Computed values

## Cs/GaSe monolayer with one upper-face Se monovacancy (one Cs atom, no substrate)
rev-vdW-DF2 on r2SCAN+rVV10 geometries results
remark: the same calculation in r2SCAN+rVV10 missed its lab check; may not be converged
energy at the top of the pass-through barrier, relative to the atom far from the sheet: 2.22 eV
transition-state energy for passing through the sheet, relative to an adatom on the pristine sheet: 3.67 eV